First-principles data

four-coordinate vacancy next to La in HfO₂ (Δμ(O) = −4.15 eV) was studied in VASP (HSE06 single points, Freysoldt) (remark: Fermi level 2 eV below the conduction edge), where its formation energy (E_form) equals 3.46 eV.